First-principles data

- Cl at the bcc Mo Σ3(110) twist grain boundary, one segregated atom for every 0.84 nm² of boundary: GGA-PBEsol (remark: only its sign in r2SCAN was checked against measurements) change in ideal work of separation per segregant atom, Rice-Wang thermodynamic model, segregant at its most favourable site on either fracture surface (negative if embrittling) -5.20 eV
- interfacial Mn in the Rh(111)/Ta-TaN(0001) coincidence interface (Ta-terminated TaN, WC structure type), 1.00 nm² of interface per solute atom, surface cell ratio 16:13, relative rotation 13.9°, residual TaN strain 1.5% / 1.5%: GGA-PBEsol (remark: the same calculation in r2SCAN missed its lab check; an idealized interface, with no sites tried inside the TaN; the conductor would break within itself first) Rice-Wang change in cleavage work per impurity atom (negative when embrittling), impurity left on the TaN side of the cleaved interface 1.11 eV
- N at the Σ3 (111)[1-10] symmetric tilt grain boundary in fcc Rh, one solute atom per 0.75 nm²: RPBE (remark: only its sign in r2SCAN was checked against measurements) change in ideal work of separation per segregant atom, Rice-Wang thermodynamic model, segregant at its most favourable site on either fracture surface (negative if embrittling) -2.17 eV
- O in an interstitial site at the Si-terminated 3C-SiC(111)/Si-terminated CoSi2(111) coincidence boundary, 1.10 nm² of interface per solute atom, surface cell ratio 9:13, relative rotation 13.9°, residual SiC strain 1.5% / 1.5%: GGA-PBEsol (remark: the same calculation in r2SCAN missed its lab check; an idealized interface, with no sites tried inside the SiC; includes a transfer of charge that parted faces wouldn't have) Rice-Wang change in cleavage work per impurity atom (negative when embrittling), impurity left on the SiC side of the cleaved interface -1.36 eV
- Ta at the (11-21)[1-100] symmetric tilt grain boundary in hcp Ru, one solute atom per 0.84 nm²: r²SCAN (remark: only its sign was checked against measurements; the host has moments that may be an artifact) change in ideal work of separation per segregant atom, Rice-Wang thermodynamic model, segregant at its most favourable site on either fracture surface (negative if embrittling) -0.15 eV, work of separation with solute minus that without, per area (solute at the most stable site of either fracture surface) -0.03 J/m2
- Pt at the Σ3 (111)[1-10] symmetric tilt grain boundary in fcc Cu, one solute atom per 0.66 nm²: RPBE (remark: only its sign in r2SCAN was checked against measurements) change in ideal work of separation per segregant atom, Rice-Wang thermodynamic model, segregant at its most favourable site on either fracture surface (negative if embrittling) -0.11 eV
- N at the Mo(110)/bcc Ta(110) coincidence interface, 0.63 nm² of interface per solute atom, supercell with 9:8 surface cells, rotation angle 19.5°, in-plane strains in Ta of 1.1% and 1.1%: r²SCAN (remark: this method missed its lab check; an idealized interface, with no sites tried inside the Ta; an atom of the conductor has entered the other material) solute-induced change in the work of separation per solute atom in the Rice-Wang model, solute on the Ta side after fracture (negative = embrittling) -1.74 eV, solute-induced change in work of separation, with the solute on the Ta side after fracture -0.44 J/m2
- Hf solute atom at a CSL interface of Cu(111) and Ru(0001), 0.72 nm² of interface per solute atom, supercell with 13:12 surface cells, rotation angle 16.1°, in-plane strains in Ru of -2.7% and -2.7%: r²SCAN (remark: this method missed its lab check; an idealized interface, with no sites tried inside the Ru; the conductor would break within itself first) solute-induced change in the work of separation per solute atom in the Rice-Wang model, solute on the Cu side after fracture (negative = embrittling) 0.74 eV, solute-induced change in work of separation, with the solute on the Cu side after fracture 0.16 J/m2
- S substituting for Ni at the Σ5 (210)[001] symmetric tilt grain boundary in NiAl with the CsCl structure, one segregated atom for every 0.73 nm² of boundary: r²SCAN (remark: not checked against measurements; the host has moments that may be an artifact) change in Griffith work of interfacial separation per solute atom (Rice-Wang, negative if embrittling), solute kept at the site where cleavage finds it -2.73 eV, areal change in separation energy caused by the solute, with no solute rearrangement to other sites on the fracture surface -0.60 J/m2, energy to transfer the solute from a substitutional site in bulk NiAl to the free-surface site where cleavage leaves it -4.22 eV
- P at the Σ9 (114)[1-10] symmetric tilt grain boundary in fcc Ir, one solute atom per 1.25 nm²: r²SCAN (remark: only its sign was checked against measurements; the parted cell's thin grains changed as it relaxed) change in Griffith work of interfacial separation per solute atom (Rice-Wang, negative if embrittling), solute kept at the site where cleavage finds it -0.95 eV, areal change in separation energy caused by the solute, with no solute rearrangement to other sites on the fracture surface -0.12 J/m2
- Cl substituting for Mo at the coincidence interface of tetragonal MoSi2(110) with β-Si3N4(0001), 0.53 nm² of interface per solute atom, surface cell ratio 3:1, relative rotation 29.9°, residual Si3N4 strain 3.1% / 2.8%: r²SCAN (remark: this method missed its lab check; an idealized interface, with no sites tried inside the Si3N4; the fracture surfaces are metastable; includes a transfer of charge that parted faces wouldn't have) Rice-Wang change in cleavage work per impurity atom (negative when embrittling), impurity left on the Si3N4 side of the cleaved interface -0.98 eV, ΔW_sep (solute on the Si3N4 fracture surface) -0.30 J/m2
- interstitial C at the WSi2(110)/TaN(0001) coincidence interface (tetragonal WSi2, Ta-terminated WC-type TaN), 0.71 nm² of interface per solute atom, surface cell ratio 4:9, relative rotation 0.2°, residual TaN strain 3.1% / 2.3%: r²SCAN (remark: this method missed its lab check; an idealized interface, with no sites tried inside the TaN; the host has moments that may be an artifact; the conductor would break within itself first) Rice-Wang change in cleavage work per impurity atom (negative when embrittling), impurity left on the TaN side of the cleaved interface -1.18 eV, ΔW_sep (solute on the TaN fracture surface) -0.27 J/m2
- W at the coincidence-site interface formed by Mo(110) and 3C-SiC(111) with Si termination, 0.84 nm² of interface per solute atom, surface cell ratio 6:5, relative rotation 19.5°, residual SiC strain 2.3% / 0.2%: r²SCAN (remark: this method missed its lab check; an idealized interface, with no sites tried inside the SiC; includes a transfer of charge that parted faces wouldn't have) Rice-Wang change in cleavage work per impurity atom (negative when embrittling), impurity left on the SiC side of the cleaved interface 2.30 eV, ΔW_sep (solute on the SiC fracture surface) 0.44 J/m2
- Si impurity at the Σ5 (310)[001] symmetric tilt grain boundary in face-centered cubic Al, one segregated atom for every 1.01 nm² of boundary: RPBE (remark: only its sign in r2SCAN was checked against measurements) change in ideal work of separation per segregant atom, Rice-Wang thermodynamic model, segregant at its most favourable site on either fracture surface (negative if embrittling) -0.24 eV
- Si at the coincidence interface of Ru(0001) with Si-terminated 3C-SiC(111), 0.76 nm² of interface per solute atom, surface cell ratio 4:3, relative rotation 30°, residual SiC strain 1.4% / 1.4%: r²SCAN (remark: this method missed its lab check; an idealized interface, with no sites tried inside the SiC; includes a transfer of charge that parted faces wouldn't have) Rice-Wang change in cleavage work per impurity atom (negative when embrittling), impurity left on the SiC side of the cleaved interface 0.09 eV, ΔW_sep (solute on the SiC fracture surface) 0.02 J/m2
- interstitial C at the NiAl(110)/Si-terminated 3C-SiC(111) interface, 1.16 nm² of interface per solute atom, surface cell ratio 10:14, relative rotation 10.9°, residual SiC strain 1.4% / -0.6%: RPBE (remark: the same calculation in r2SCAN missed its lab check; an idealized interface, with no sites tried inside the SiC) Rice-Wang change in cleavage work per impurity atom (negative when embrittling), impurity left on the NiAl side of the cleaved interface 0.17 eV
- Si solute atom at a CSL interface of Mo(110) and Ti(0001), 1.05 nm² of interface per solute atom, supercell with 15:14 surface cells, rotation angle 0.4°, in-plane strains in Ti of 1.4% and -0.6%: GGA-PBEsol (remark: the same calculation in r2SCAN missed its lab check; an idealized interface, with no sites tried inside the Ti; the partner has distorted) solute-induced change in the work of separation per solute atom in the Rice-Wang model, solute on the Mo side after fracture (negative = embrittling) 0.41 eV
- Si substituting for Sc at the Σ5 (310)[001] symmetric tilt grain boundary in L12 Al3Sc, one solute atom per 1.06 nm²: GGA-PBEsol (remark: not checked against measurements) change in ideal work of separation per segregant atom, Rice-Wang thermodynamic model, segregant at its most favourable site on either fracture surface (negative if embrittling) -0.83 eV
- Ni-site Cu at the (011) twin boundary in NiSi (MnP structure type), one segregated atom for every 0.66 nm² of boundary: RPBE (remark: not checked against measurements) change in ideal work of separation per segregant atom, Rice-Wang thermodynamic model, segregant at its most favourable site on either fracture surface (negative if embrittling) -0.15 eV
- Mn substituting for Ir at the Σ3 (112)[1-10] symmetric tilt grain boundary in IrAl with the CsCl structure, one segregated atom for every 0.88 nm² of boundary: GGA-PBEsol (remark: not checked against measurements) change in ideal work of separation per segregant atom, Rice-Wang thermodynamic model, segregant at its most favourable site on either fracture surface (negative if embrittling) -1.03 eV
- P at the Rh(111)/β-Si3N4(0001) coincidence interface, 1.56 nm² of interface per solute atom, surface cell ratio 25:3, relative rotation 30°, residual Si3N4 strain 2% / 2%: r²SCAN (remark: this method missed its lab check; an idealized interface, with no sites tried inside the Si3N4; the host has moments that may be an artifact; may not be fully relaxed) solute-induced change in the work of separation per solute atom in the Rice-Wang model, solute on the Rh side after fracture (negative = embrittling) 0.00 eV, solute-induced change in work of separation, with the solute on the Rh side after fracture 0.00 J/m2
- Ru at the Rh/TiN coincidence phase boundary with (111) planes facing each other and Ti-terminated TiN, 1.00 nm² of interface per solute atom, surface cell ratio 16:13, relative rotation 13.9°, residual TiN strain -0.4% / -0.4%: RPBE (remark: the same calculation in r2SCAN missed its lab check; an idealized interface, with no sites tried inside the TiN; the conductor would break within itself first) solute-induced change in the work of separation per solute atom in the Rice-Wang model, solute on the Rh side after fracture (negative = embrittling) -0.18 eV
- Zn segregant at the Al-terminated Mo(110)/α-Al2O3(0001) coincidence interface, 0.77 nm² of interface per solute atom, surface cell ratio 11:4, relative rotation 7.1°, residual Al2O3 strain 2.4% / -3.9%: GGA-PBEsol (remark: the same calculation in r2SCAN missed its lab check; an idealized interface, with no sites tried inside the Al2O3; the cell's two interfaces act on each other across the thin layer) solute-induced change in the work of separation per solute atom in the Rice-Wang model, solute on the Mo side after fracture (negative = embrittling) -0.51 eV
- Co-doped coincidence interface between Ru(0001) and Ti(0001), 1.01 nm² of interface per solute atom, supercell with 16:13 surface cells, rotation angle 13.9°, in-plane strains in Ti of 2.2% and 2.2%: GGA-PBEsol (remark: the same calculation in r2SCAN missed its lab check; an idealized interface, with no sites tried inside the Ti; the conductor would break within itself first) solute-induced change in the work of separation per solute atom in the Rice-Wang model, solute on the Ti side after fracture (negative = embrittling) 0.32 eV